Simulation summary

Mg2PtSiSr (I4mm, tetragonal); rMS-RPBEl; mean density of states in a window of roughly ±0.2 eV centred on E_F: 0.381 states/eV per atom
Pt2MgGa (P4/mmm); HISS+SOC; mean density of states in a window of roughly ±0.2 eV centred on E_F: 0.187 states/eV per atom; Fermi-surface average of v_F: 9.963 10⁵ m/s